Calculated properties

Calculations on erbium rhodium boride (ErRh3B2) (space group P6/mmm) with r2SCAN yield a mean atoms-in-molecules (AIM) basin volume for Er of 14.4 Å³, a mean atoms-in-molecules (AIM) basin volume for Rh of 15.9 Å³ and a mean atoms-in-molecules (AIM) basin volume for B of 7.8 Å³.

Calculations on MoAl5 intermetallic (space group R-3c) with r2SCAN yield a mean atoms-in-molecules (AIM) basin volume for Mo of 25.1 Å³ and a mean atoms-in-molecules (AIM) basin volume for Al of 13.2 Å³.

Calculations on LiBBr4 (space group P-42c) with r2SCAN+rVV10 yield a mean atoms-in-molecules (AIM) basin volume for Li of 3.8 Å³, a mean atoms-in-molecules (AIM) basin volume for B of 4.5 Å³ and a mean atoms-in-molecules (AIM) basin volume for Br of 38.2 Å³.

Calculations on novgorodovaite (Ca2(C2O4)Cl2·2H2O) with r2SCAN yield a mean atoms-in-molecules (AIM) basin volume for Ca of 12.1 Å³, a mean atoms-in-molecules (AIM) basin volume for H of 1.9 Å³, a mean atoms-in-molecules (AIM) basin volume for C of 4.6 Å³, a mean atoms-in-molecules (AIM) basin volume for O of 14.8 Å³ and a mean atoms-in-molecules (AIM) basin volume for Cl of 29.3 Å³.

With r2SCAN+rVV10, we obtain for rubidium manganese tin sulfide (Rb2MnSnS4) (space group I-4) a mean atoms-in-molecules (AIM) basin volume for Rb of 28.2 Å³, a mean atoms-in-molecules (AIM) basin volume for Mn of 15.1 Å³, a mean atoms-in-molecules (AIM) basin volume for Sn of 18.8 Å³ and a mean atoms-in-molecules (AIM) basin volume for S of 34.3 Å³.

With r2SCAN, we obtain for Ca2LaGa3 intermetallic (space group Cmmm) a mean atoms-in-molecules (AIM) basin volume for Ca of 14.8 Å³, a mean atoms-in-molecules (AIM) basin volume for La of 25.2 Å³ and a mean atoms-in-molecules (AIM) basin volume for Ga of 32.2 Å³.

Calculations on TiTa3Al2C2 (space group P3m1) with r2SCAN yield a mean atoms-in-molecules (AIM) basin volume for Ti of 10.0 Å³, a mean atoms-in-molecules (AIM) basin volume for Ta of 15.0 Å³, a mean atoms-in-molecules (AIM) basin volume for Al of 17.8 Å³ and a mean atoms-in-molecules (AIM) basin volume for C of 11.3 Å³.

Calculations on nickel palladium arsenide (NiPdAs6) (space group C2/m) with r2SCAN yield a mean atoms-in-molecules (AIM) basin volume for Ni of 12.2 Å³, a mean atoms-in-molecules (AIM) basin volume for Pd of 17.7 Å³ and a mean atoms-in-molecules (AIM) basin volume for As of 20.5 Å³.